Calculated properties

We ran HSE06 hybrid DFT on ZnVO₇Se₂ (space group P2₁/c, no. 14) and found that its high-frequency dielectric constant is 3.37, its index of refraction (n) is 1.84, its birefringence is 0.163, its optical reflectivity at photon energies below Eg is 0.087 and its electronic contribution to the polarizability is 16.4 Å³ per formula unit. We ran HSE06 hybrid DFT on CuEuSF (space group P4/nmm, no. 129) and found that its high-frequency dielectric constant is 5.21, its index of refraction (n) is 2.28, its birefringence is 0.278, its optical reflectivity at photon energies below Eg is 0.153 and its electronic contribution to the polarizability is 9.11 Å³ per formula unit. When Hf₃O₃N₂ (space group Cm, no. 8) is calculated with HSE06 hybrid DFT, the high-frequency dielectric constant is 4.71, the index of refraction (n) is 2.17, the birefringence is 0.193, the optical reflectivity at photon energies below Eg is 0.136 and the electronic contribution to the polarizability is 14.7 Å³ per formula unit. When RbSbS₂ (space group P1̄, no. 2) is calculated with HSE06 hybrid DFT, the high-frequency dielectric constant is 5.03, the index of refraction (n) is 2.24, the birefringence is 0.562, the optical reflectivity at photon energies below Eg is 0.147 and the electronic contribution to the polarizability is 16.0 Å³ per formula unit. When cation-ordered rock salt NbLi₃O₄ is calculated with r2SCAN meta-GGA, the high-frequency dielectric constant is 3.70, the lattice contribution to the permittivity ε_latt is 13.6, the index of refraction (n) is 1.92, the birefringence is 0.000, the optical reflectivity at photon energies below Eg is 0.100 and the electronic contribution to the polarizability is 8.36 Å³ per formula unit. We ran r2SCAN and r2SCAN+rVV10 on YPSe₃S (space group P1̄, no. 2) and found that its high-frequency dielectric constant is 5.75, its lattice contribution to the permittivity ε_latt is 2.94, its index of refraction (n) is 2.40, its birefringence is 0.369, its optical reflectivity at photon energies below Eg is 0.169 and its electronic contribution to the polarizability is 22.9 Å³ per formula unit. When KHS₂O₇ (space group P2₁/c, no. 14) is calculated with r2SCAN meta-GGA, the high-frequency dielectric constant is 2.22, the lattice contribution to the permittivity ε_latt is 2.82, the index of refraction (n) is 1.49, the birefringence is 0.050, the optical reflectivity at photon energies below Eg is 0.039 and the electronic contribution to the polarizability is 10.4 Å³ per formula unit. We ran HSE06 hybrid DFT on Sr₂ZnB₂O₆ (space group C2/m, no. 12) and found that its high-frequency dielectric constant is 3.10, its index of refraction (n) is 1.76, its birefringence is 0.078, its optical reflectivity at photon energies below Eg is 0.076 and its electronic contribution to the polarizability is 12.4 Å³ per formula unit. When Mg14ZnVO16 (space group Pmmm) is calculated with r2SCAN+U and HSE06, the high-frequency dielectric constant is 3.17, the lattice contribution to the permittivity ε_latt is 7.10, the index of refraction (n) is 1.78, the birefringence is 0.015, the optical reflectivity at photon energies below Eg is 0.079 and the electronic contribution to the polarizability is 30.1 Å³ per formula unit. We ran HSE06 hybrid DFT on MnRb₃H₅ (space group I4/mcm, no. 140) and found that its high-frequency dielectric constant is 2.85, its index of refraction (n) is 1.69, its birefringence is 0.016, its optical reflectivity at photon energies below Eg is 0.066 and its electronic contribution to the polarizability is 17.2 Å³ per formula unit. When thenardite-type Ag₂SO₄ is calculated with r2SCAN meta-GGA, the high-frequency dielectric constant is 3.35, the lattice contribution to the permittivity ε_latt is 7.44, the index of refraction (n) is 1.83, the birefringence is 0.034, the optical reflectivity at photon energies below Eg is 0.086 and the electronic contribution to the polarizability is 10.0 Å³ per formula unit. As measured, it has a refractive index of 1.758. We ran HSE06 hybrid DFT on FeSb₂F₁₂ (space group P1̄, no. 2) and found that its high-frequency dielectric constant is 2.17, its index of refraction (n) is 1.47, its birefringence is 0.005, its optical reflectivity at photon energies below Eg is 0.037 and its electronic contribution to the polarizability is 13.1 Å³ per formula unit. When Ta₂FeZn₂O₈ (space group C2/c, no. 15) is calculated with HSE06 hybrid DFT, the high-frequency dielectric constant is 4.24, the index of refraction (n) is 2.06, the birefringence is 0.074, the optical reflectivity at photon energies below Eg is 0.120 and the electronic contribution to the polarizability is 18.3 Å³ per formula unit. We ran r2SCAN meta-GGA on BiCd₄O₁₀B₃ (space group Cm, no. 8) (remark: has imaginary modes) and found that its high-frequency dielectric constant is 4.00, its index of refraction (n) is 2.00, its birefringence is 0.046, its optical reflectivity at photon energies below Eg is 0.111, its electronic contribution to the polarizability is 26.2 Å³ per formula unit and its highest polar LO phonon frequency is 1342 cm^-1. When NiBaP₂O₇ (space group P1̄, no. 2) is calculated with r2SCAN+U and HSE06, the high-frequency dielectric constant is 2.83, the lattice contribution to the permittivity ε_latt is 4.97, the index of refraction (n) is 1.68, the birefringence is 0.056, the optical reflectivity at photon energies below Eg is 0.065 and the electronic contribution to the polarizability is 12.9 Å³ per formula unit. When TlMgAsO₄·6H₂O (space group Pmn2₁, no. 31) is calculated with r2SCAN and r2SCAN+rVV10 (remark: has imaginary modes), the high-frequency dielectric constant is 2.63, the index of refraction (n) is 1.62, the birefringence is 0.009, the optical reflectivity at photon energies below Eg is 0.056, the electronic contribution to the polarizability is 20.1 Å³ per formula unit and the highest polar LO phonon frequency is 3539 cm^-1. When CrGe₂F₆ (space group C2/c, no. 15) is calculated with HSE06 hybrid DFT, the high-frequency dielectric constant is 2.51, the index of refraction (n) is 1.58, the birefringence is 0.052, the optical reflectivity at photon energies below Eg is 0.051 and the electronic contribution to the polarizability is 11.8 Å³ per formula unit. When Ti₂VO₇P (space group P1, no. 1) is calculated with r2SCAN+U and HSE06, the high-frequency dielectric constant is 4.09, the lattice contribution to the permittivity ε_latt is 7.25, the index of refraction (n) is 2.02, the birefringence is 0.160, the optical reflectivity at photon energies below Eg is 0.114 and the electronic contribution to the polarizability is 15.9 Å³ per formula unit. When PrSbO₄ (space group P2₁/c, no. 14) is calculated with r2SCAN meta-GGA, the high-frequency dielectric constant is 4.15, the lattice contribution to the permittivity ε_latt is 11.0, the index of refraction (n) is 2.04, the birefringence is 0.059, the optical reflectivity at photon energies below Eg is 0.117 and the electronic contribution to the polarizability is 9.94 Å³ per formula unit. We ran HSE06 hybrid DFT on Sc3BO6 (space group Cmc21) and found that its high-frequency dielectric constant is 3.94, its index of refraction (n) is 1.98, its birefringence is 0.041, its optical reflectivity at photon energies below Eg is 0.109 and its electronic contribution to the polarizability is 11.9 Å³ per formula unit. When BiCa₂Ba₂PO (space group I4mm, no. 107) is calculated with HSE06 hybrid DFT, the high-frequency dielectric constant is 7.66, the index of refraction (n) is 2.77, the birefringence is 0.259, the optical reflectivity at photon energies below Eg is 0.220 and the electronic contribution to the polarizability is 32.6 Å³ per formula unit. We ran HSE06 hybrid DFT on ErTlTe₂ (space group R3̄m, no. 166) and found that its high-frequency dielectric constant is 8.68, its index of refraction (n) is 2.95, its birefringence is 0.118, its optical reflectivity at photon energies below Eg is 0.243 and its electronic contribution to the polarizability is 23.0 Å³ per formula unit. We ran r2SCAN meta-GGA on Sr₆CdHfB₆O₁₈ (space group R3̄, no. 148) and found that its high-frequency dielectric constant is 3.12, its lattice contribution to the permittivity ε_latt is 8.75, its index of refraction (n) is 1.77, its birefringence is 0.036, its optical reflectivity at photon energies below Eg is 0.077 and its electronic contribution to the polarizability is 39.7 Å³ per formula unit. We ran HSE06 hybrid DFT on LiSiON (space group Pca21) and found that its high-frequency dielectric constant is 3.13, its index of refraction (n) is 1.77, its birefringence is 0.115, its optical reflectivity at photon energies below Eg is 0.077 and its electronic contribution to the polarizability is 3.88 Å³ per formula unit.